Computed values

Crystal, Symmetry, Case, Theory, Remark, Magnetic moment per atom [μB/atom]
Cs2ReF2I4, I4/mmm, -, HSE06, -, 0.33
Fe7Ni, Pmmm, (100) in-plane biaxial strain of -2%, PBEsol, -, 2.09
IrNiAg3Ru2, Cm, -, HSE06, -, 0.60
CrAu3, P6_3/mmc, ↑↑ spin arrangement, BLYP, -, 1.08
Mn3NbZn8, P3m1, pressure: 15 GPa, vdW-DF2, doubtful: the result may owe much to the strain of another method's geometry, 0.50
MoZrVS6, P3m1, -, rev-vdW-DF2, -, 0.11
FePtNi4, Cmmm, -, OFR2, -, 1.01
ZrVCu2Pb4, P4mm, -, PBEsol, -, 0.30